Simulation summary

Cs₂ZnGeCl₆ in Fm3̄m, cubic | r2SCAN (remark: without LO-TO splitting) | maximum zone-center phonon frequency (no LO-TO splitting): 267 1/cm
HfTiN2S in I4mm | HSE06 | maximum zone-centre vibrational frequency of the computational cell: 852.5 1/cm